When vacancy-mediated migration of Zn in Ni₃Si (space group Pm3̄m) (on Ni's site, paired with a vacancy of Ni, rich limits set by the pure elements or spontaneous vacancies, ignoring other compounds) is calculated with r2SCAN (remark: this method missed its lab check; an upper bound; diffusion in real samples may be far faster), the activation energy of diffusion with equilibrium vacancies, Ni-rich is 2.53 eV and the activation energy of diffusion with equilibrium vacancies, Si-rich is 1.95 eV.
We ran r2SCAN on SnO₂ (space group P4₂/mnm) (rutile-type structure, in shear on (110) along [001], other stresses relaxed) and found that its true shear stress τ at γ = 21% is 18.3 GPa, its true shear stress τ at γ = 24.5% is 19.9 GPa, its true shear stress τ at γ = 28% is 20.6 GPa and its true shear stress τ at γ = 31.5% is 20.0 GPa.
We ran PBEsol on Cl diffusion along the Σ17 (410)[001] symmetric tilt grain boundary in fcc Cu (remark: the same calculation in r2SCAN missed its lab check) and found that its Q = E_f + Em along [14̄0] (E_f = 0 if no defect must form) is 1.68 eV.
When an O atom (in C9H21O3Ti; bonded to C and Ti) of the adsorbed product of the step Ti(OiPr)4 → Ti(OiPr)3* + OiPr* on bare (1̄11) surface of monoclinic HfO₂ (coverage 0.76 per nm²) is calculated with PBEsol ΔSCF on r²SCAN+rVV10 geometries (remark: not checked against measurements; the product may have lower forms), the O 1s BE shift vs. O bound to C and Ti in TTIP vapor is 0.39 eV.
When N on O's site near the interface of amorphous Al2O3 on β-Ga2O3(-201) (5.9 Å into the β-Ga2O3 from interface 1) is calculated with HISS (remark: one site in one model; the same calculation in HSE06 missed its lab check), the thermodynamic transition level ε(+1/0) relative to the β-Ga₂O₃ VBM is 1.72 eV and the thermodynamic transition level ε(0/-1) relative to the β-Ga₂O₃ VBM is 2.38 eV.
We ran r2SCAN on a vacancy on the Zn sublattice in zinc blende ZnTe (net spin 1 μB at charge -1 and 0 μB at charge -2) (remark: depends on the cell's size; such values missed their lab check) and found that its PL FWHM (0 K, electron capture, initial charge -1) is 0.09 eV and its emission linewidth at 0 K for hole capture by the -2 charge state is 0.08 eV.
We ran r²SCAN with HSE06 band edges on interstitial O in MgZn7Se8 (space group F-43m) (an ordered alloy) (remark: a further charge may be stable; a lower state may be missing) and found that its highest stable defect charge state is 0.00 e and its lowest stable defect charge state is -2 e.
When the decomposition of MoF₆* to MoF₅* + F* over silicon-terminated Mo₃Si(110) with preadsorbed iodine (5.2 atoms/nm²) (1.35 nm² cell) is calculated with rev-vdW-DF2 (remark: this method missed its lab check on clean surfaces' barriers), the transition-state energy relative to the adsorbed reactant is 0.41 eV.
We ran HISS on the Ga-vacancy pair (Ga_{Zn}–V_{Zn}) in InGaZnO₄ (space group P2/m) (with its cations ordered, net spin 1 μB at charge 0 and 0 μB at charge -1) (remark: one charge is never the lowest (negative U); such values missed their lab check) and found that its PL FWHM (0 K, electron capture, initial charge 0) is 0.54 eV.
We ran r²SCAN-D4/SMD//B3LYP-D4 with no outer waters on the aqueous equilibrium [Mo(H2O)6]³⁺ + C2O4²⁻ ⇌ [Mo(C2O4)(H2O)4]⁺ + 2 H2O (ligand, in any protonation state: oxalate) (remark: the same calculation in ωB97M-V/SMD missed its lab check; the method's mean absolute error on like measurements is 10.1 log units) and found that its log10 of the association constant at 25 °C is 25.4.
We ran ωB97X-D3(BJ) on the product complex of the gas-phase protolysis RhCp(CO)2 + CH3CH2OH → Rh(CH3CH2O)(CO)2 + CpH (singlet) and found that its rhodium–carbon distance for the bond that the reaction cleaves is 2.33 Å, its Mayer bond order for the rhodium–carbon bond that undergoes cleavage in the reaction is 0.71, its hydrogen–oxygen distance for the bond that the reaction cleaves is 4.63 Å, its Mayer bond order for the hydrogen–oxygen bond that undergoes cleavage in the reaction is 0.00, its Rh–O separation for the bond created by the reaction is 1.96 Å and its rhodium-oxygen bond order from Mayer analysis for the bond that the reaction forms is 0.60.
When Si on Hf's site next to Y on Hf's site in HfSiO4 (space group I41/amd) (charge 0, spin 1/2, about Cs symmetry, nucleus: O with 1 Si at 1.61 Å and 2 Hf at 2.12 to 2.27 Å, 2.7 Å from the atom with the most spin, mean of 2 alike) is calculated with HSE06 (remark: a lower, rearranged state exists), the ¹⁷O isotropic hyperfine coupling constant is -1.41 MHz, the anisotropic ¹⁷O hyperfine coupling constant b (A∥ = a + 2b) is -5.17 MHz, the N↑ − N↓ in the atom's Voronoi cell is 0.026 electrons and the Np↑ − Np↓ in the atom's PAW sphere is 0.024 electrons.
When a near-interface V_Si at SiO₂/4H-SiC(11̄00) (5.6 Å into the 4H-SiC from interface 2, at a site bonded to 4 C) is calculated with HSE06 (remark: one site in one model; the defect moves or rebonds away from this site), the total spin magnetization in charge state +2 is 0.00 μB and the d(C–C), shortest across the vacancy in the +2 charge state is 1.50 Å.
When an O atom (neighbours Ga at 1.88 Å (which has 5 O), Ga at 2.01 Å (6 O), In at 2.17 Å (6 O), In at 2.34 Å (6 O); 2.69 Å from the defect) at an O vacancy (charge +2; the missing O was bonded to 1 In and 2 Ga; nearest metals Ga at 2.1 Å, In at 2.1 Å, Ga at 2.2 Å, Ga at 2.6 Å and Ga at 3.4 Å) in amorphous indium-gallium oxide (1:2 In:Ga) (1 eV broadening, energy scale calibrated to ZnO's measured peak) is calculated with LAK with a full core hole on r²SCAN geometries (remark: such values missed their lab check; a learned potential made the glass), the rising-edge energy at 0.25 Mb in the O K-edge absorption spectrum is 532.21 eV, the O K-edge XAS centroid (528–548 eV) is 538.74 eV, the E_peak (O K-edge XAS, peak 1 of 3) is 534.8 eV, the energy of the 2nd of 3 maxima in the oxygen K-edge X-ray absorption spectrum is 538.9 eV and the photon energy at the 3rd of 3 O K-edge absorption maxima is 541.7 eV.
When atomic Cu adsorbed on Al/Cu-terminated η2-CuAl(001) (axes b < c < a) is calculated with optB88-vdW//rev-vdW-DF2 (remark: the same calculation in rev-vdW-DF2 missed its lab check), the ΔEf (reference: Cu(s)) is 0.50 eV.
We ran r²SCAN on r²SCAN+rVV10 geometries on a Sn atom (in C8H21N2Sn; bonded to 2 N and C, and to O of the surface) of the adsorbed product of the step O-H* + Sn(tBu)(NMe2)3 → O-Sn(tBu)(NMe2)2* + HNMe2 on α-cristobalite SiO2(101) with 4.9 single silanols per nm² (coverage 0.61 per nm²) (remark: the product may have lower forms) and found that its Bader atomic charge q(Sn) in the electronic ground state is 1.93 e, its Bader atomic charge q(Sn) in the core-hole final state, hole charge counted is 2.12 e and its Bader electrons gained by the adsorbate upon core-hole creation (overestimates the charge transfer) is 0.17.
We ran transition-state theory on ωB97M-V//r²SCAN+rVV10 on the reaction AsH2C(CH3)3(g) + Cl* → AsHC(CH3)3* + HCl(g) (exchange with a surface group; the molecule's H atom bonds to the surface group's Cl atom, and the rest of the molecule stays on the surface) at a surface Ga atom on otherwise clean GaAs(111)A-2×2 (a neighbouring As bears H, 1.66 nm² cell) (remark: not checked against measurements; the barrier may be largely the molecule's release from another site; the products lie above the transition state) and found that its log10 of the rate constant in s⁻¹ from the adsorbed state at 400 °C is -0.2, its log10 of the rate constant in s⁻¹ from the adsorbed state at 550 °C is 2.2 and its log10 of the rate constant in s⁻¹ from the adsorbed state at 700 °C is 3.9.
We ran PBEsol on r²SCAN geometries on amorphous Ni₅₀Ta₅₀ with one Ta atom replaced by Zn (mean over sites) (remark: the same calculation in r2SCAN missed its lab check; a learned potential made the glass; only 2 sites gave a value; sites were chosen for an easy hop of the host's atom) and found that its difference in vacancy-mediated diffusion activation energy from Ta self-diffusion, taken as barrier difference less vacancy binding energy is 0.18 eV.
We ran PBE0-D3(BJ) on r²SCAN+rVV10 geometries on the reaction P-O + H2S → P-SH + H-O of one molecule with one P-O bond in Si₃₂P₄O₇₄ model of phosphosilicate glass with one phosphorus atom per eight silicon atoms (at one 1.58 Å bond picked as typical, with the attacked P bonded to 4 O, and the leaving O to 2 P at an angle of 132° to the bond) (remark: the glass is a bond-switching model) and found that its computed electronic gap of the cell at k = 0 before the gas molecule enters is 7.79 eV, its computed cell bandgap at the Γ point with the molecule adjacent, prior to reaction is 5.89 eV and its computed zone-centre energy gap of the cell at the product geometry is 7.00 eV.
We ran PBEsol on HSE06 geometries on Co on Zr's site in monoclinic ZrO2 (space group P21/c) (charge +2, spin 5/2, about C1 symmetry, nucleus: O with 1 Co at 2.08 Å and 3 Zr at 2.11 to 2.23 Å, 2.08 Å from the atom with the most spin) (remark: a lower, rearranged state exists; the ground state is unsure; another electronic state than HSE06's) and found that its ¹⁷O isotropic hyperfine coupling constant is -11.3 MHz, its anisotropic ¹⁷O hyperfine coupling constant b (A∥ = a + 2b) is -3.61 MHz, its oxygen-17 quadrupole coupling constant (QCC) is -2.39 MHz and its N↑ − N↓ in the atom's Voronoi cell is 0.130 electrons.
When CH₄ on the InP(100) 2×2 reconstruction, P-dimer terminated, one H per dimer (coverage 0.72 per nm², intact) is calculated with RPBE-D3//r²SCAN+rVV10 (remark: not checked against measurements), the adsorption energy (negative if bound) is -0.20 eV.
We ran HSE06 on r²SCAN geometries on an O atom (bonded to 1 In and 3 Ga at 1.89 to 2.43 Å) in amorphous indium-gallium oxide (1:1 In:Ga) (defect-free, quenched sample 5) (remark: such values missed their lab check; a learned potential made the glass) and found that its oxygen-17 quadrupolar coupling C_Q is -2.68 MHz.
When the band of the Hf-N stretch of NH2 bonded to Hf (mixed with the motion of the slab's own bonds; one mode per cell) at the reacting site after the step N-H* + N-Hf(NH2)3* → (N)2Hf(NH2)2* + NH3 (earlier: HfCl4 binds at N-H and loses Cl as HCl, then NH3 replaces the grafted group's Cl with NH2, releasing HCl (three times)) on β-Si3N4(0001) with 6.0 NH2 and 6.0 NH per nm² (1.5 nm² cell) is calculated with PBEsol (remark: not checked against measurements; the product may have lower forms; less sure, as it couples to atoms that were held), the out-of-plane IR intensity per cell is 13 km/mol.
We ran HSE06 on interstitial H (charge 0; as H on metal; nearest metals Zn at 1.8 Å, Zn at 2.4 Å, Zn at 2.4 Å, Zn at 2.7 Å and Zn at 3.1 Å) in non-crystalline In–Ga–Zn oxide with [In]:[Ga]:[Zn] = 1:1:2 (remark: not checked against measurements; a learned potential made the glass) and found that its negative-U indicator E(q) − [E(q+1) + E(q−1)]/2, positive if this form is never stable, counting only the hydride at -1 is 2.25 eV.
When the splitting of surface-bound WO₂Cl₂ into adsorbed WO₂Cl and one chlorine adatom on the silicon-terminated (112) face of tetragonal WSi₂ precovered with 12.9 oxygen atoms per square nanometer (1.24 nm² cell) is calculated with harmonic transition-state theory on r²SCAN+rVV10//rev-vdW-DF2 (remark: the same calculation in rev-vdW-DF2 missed its lab check on clean surfaces' barriers; the surface itself rearranges; the layer rearranges into a higher form than its reference, and a lower one may exist; may include a further rebuilding of the surface), the log10 of the reverse reaction rate per site in s⁻¹ at unit coverages and 300 °C is -11.3.
We ran HSE06 on r²SCAN+rVV10 geometries on the Ruddlesden-Popper phase Sr₅Ti₄O₁₃ with 2 Ca substituted for Sr in a cell of 2 formula units (lowest arrangement found, stress-free, space group Cc) (remark: not checked against measurements) and found that its computed band gap Eg is 3.36 eV.
We ran r2SCAN on holmium-doped HfO₂, monoclinic P21/c polymorph, 6.25% cation-site substitution, 1.56% of O sites vacant as compensation (stress-free, one quasi-random Hf30Ho2O63 cell) and found that its mean static dielectric constant at fixed strain is 17.4, its smallest eigenvalue of the static εr tensor at zero strain change is 14.7, its intermediate principal clamped static permittivity ε^S is 17.9 and its highest principal component of the static clamped-strain permittivity is 19.5.
When gaseous SiEt(NMe2) (name: (dimethylamido)(ethyl)silicon) is calculated with binary-encounter-Bethe (BEB) theory on G0W0 levels//ωB97X-D3(BJ) (remark: not checked against measurements), the electron energy at which the ionization cross section peaks is 68 eV.
When Cl diffusion along the coincidence interface of Mo(110) with Si-terminated 3C-SiC(111) (matched at 6:5 surface cells, rotated by 19.5°, SiC strained by 2.3% and 0.2%) is calculated with RPBE (remark: the same calculation in r2SCAN missed its lab check; an idealized interface; may depend on the cell's width), the Cl–V pair migration energy along [11̄2] (Mo sites) is 2.97 eV.
When the band of the Mo-O stretch of O bonded to Mo (the higher in wavenumber of 2 such; one mode per cell) at the reacting site after the step S-H* + MoO2Cl2 → S-MoO2Cl* + HCl on zinc-blende ZnS(110), with one H2S for each top Zn, a third of them split into SH and H (1.2 nm² cell) is calculated with rev-vdW-DF2 (remark: not checked against measurements; the product may have lower forms), the out-of-plane IR intensity per cell is 62 km/mol.
We ran HSE06 on near-interface C_O plus H in an a-SiO₂/a-InGaZnO₄ stack (2.2 Å into the amorphous InGaZnO4 from interface 2) (remark: one site in one model; the passivant doesn't stay bonded at the defect) and found that its total spin magnetization in charge state +7 is 0.00 μB.
When the second transition state in the aqueous oxidation of the Si-H bond of SiF3-H by H2SO5 (3 further explicit waters, etchant at 1 mol/L, its parts already together, multistep oxidation; at this point: H-O forms, Si-H breaks, O-O breaks and H transfer) is calculated with ωB97M-V/SMD//B3LYP-D4, the Wiberg index of the scissile Si–H bond to the leaving group is 0.56, the IAO charge on the central Si atom is 1.86 e and the leaving-hydrogen IAO charge is -0.16 e.